InBr3 crystal, sheet structure in C2/m, primitive cell of 2 formula units by rev-vdW-DF2 (remark: this method missed its lab check on differences between like compounds; melting and decomposition are ignored; the volume may be wrong, to judge by measurements; this functional's sublimation energies depend on the pseudopotentials) => common logarithm of the equilibrium vapor pressure in Pa at 25 °C -8.3, common logarithm of the equilibrium vapor pressure in Pa at 200 °C 0.4, common logarithm of the equilibrium vapor pressure in Pa at 250 °C 1.8, common logarithm of the equilibrium vapor pressure in Pa at 300 °C 3.1, sublimation temperature at 1 Torr vapor pressure 534 K
(O2)_i in amorphous In–Ga–Zn–O (In:Ga:Zn = 1:3:2), at a site beside a void where it rests at charge 0 as a triplet O2 molecule, with O bonded to In at 2.39 Å, and O bonded to Zn at 2.41 Å by HSE06 (relaxed in HSE06) (remark: a learned potential made the glass; not checked against measurements, and a related check on crystals missed; one site in one model) => effective correlation energy U 0.35 eV
glassy SiO_x at x = 1.75 (Si40O70 structural model), one H2 molecule, energetically preferred site in one glass model, centered 3.08 Å from the nearest atom of the unperturbed network, closest approach H–O at 2.72 Å by r²SCAN on r²SCAN+rVV10 geometries (remark: not checked against measurements; the glass is a bond-switching model) => E(host + dissolved gas) − E(host) − E(free gas) -0.05 eV
NO adsorbed on Mo(111) by RPBE//rev-vdW-DF2 (remark: the same calculation in rev-vdW-DF2 missed its lab check) => adsorption energy E_ads (negative = bound) -2.70 eV, ΔE_form with NH3, H2O and H2 gases as the energy reference 1.39 eV
single Si atom on a pristine freestanding h-BN monolayer, landing-site geometry by rev-vdW-DF2 on r²SCAN+rVV10 geometries => total magnetic moment μ_tot (spin contribution) 2 Bohr magnetons
w-GaN:B with B at 16.7% of cation sites, (0001) film, biaxial strain ε = 0%, one Ga40B8N48 quasirandom cell, no domain walls by DFT-LDA (remark: not checked against measurements; functionals disagree widely) => piezoelectric stress coefficient e33 -1.17 C m⁻²
Si(100)-(2×1) with coadsorbed OH and H (one pair per dimer, all OH along one edge of the dimer row), band of the Si-O stretch of OH bonded to Si (one mode per cell) at the reacting site after the step O-H* + Hf(NEtMe)4 → O-Hf(NEtMe)3* + HNEtMe, A_cell = 1.2 nm² by GGA-PBEsol (remark: not checked against measurements; the product may have lower forms) => surface-normal component of the infrared intensity per cell 11 km/mol
wurtzite beryllium oxide, hydrogen-for-oxygen substitution (H(O)) by HSE (remark: the carriers may be the host's own; a further charge may be stable; this method missed its lab check) => highest thermodynamically stable charge state 1 e, lowest charge state that is stable -1 e
Cu(100), with half a layer of Cl in fourfold hollows (c(2×2)), reaction Cl* + H2 → H* + HCl, cell footprint 1.01 nm², gas pressure set to 10 Pa by transition-state theory on optB88-vdW//r²SCAN+rVV10 (remark: r2SCAN+rVV10 missed its lab check on barriers) => Arrhenius activation energy at 250 °C, relative to the adsorbed state 1.34 eV, log k (base 10, k in s⁻¹) for the surface reaction from the adsorbed state at 250 °C -3.9, log10(k_rev/s⁻¹) at 250 °C 4.6, log10 of the probability of reaction per gas-surface collision at 250 °C -15.6
bare Ru(0001) slab, tetrakis(dimethylamido)hafnium adsorbed on a full inhibitor layer of 1-hexyne (bound by BuCCH → C6H9* + ½ H2; 6.3 per nm²), cell footprint 1.57 nm², gas pressure set to 10 Pa by transition-state theory on rev-vdW-DF2//r²SCAN+rVV10 (remark: not checked against measurements; with estimated vibrations) => log₁₀ of the equilibrium fractional surface coverage of the undissociated molecule at 250 °C, reactions excluded -11.0
Al7GaN8 (Cm), cadmium-for-aluminum substitution (Cd(Al)), chemically ordered alloy, host site 2a with 4-fold N coordination, d_avg = 1.90 Å, in the growth limit that most favors the defect, μ_Cd = 0 eV and μ_Al = -2.23 eV vs. the elements by r²SCAN with HSE06 band edges + a polaron self-interaction correction (remark: not converged with the cell's size; not checked against measurements) => charge-state 0 formation energy (E_F at the VB maximum) 4.11 eV
CrB-type nickel monoboride, no grain boundaries, completely diffuse surface scattering, orientation average by PBEsol + a Boltzmann size-effect model (remark: not checked against measurements; its bulk resistivity comes from a calculation that missed its lab check) => film resistivity ρ at t = 5 nm, T = 295 K 21.0 μΩ cm, film resistivity ρ at t = 10 nm, T = 295 K 15.7 μΩ cm, film resistivity ρ at t = 20 nm, T = 295 K 12.8 μΩ cm, film resistivity ρ at t = 50 nm, T = 295 K 11.1 μΩ cm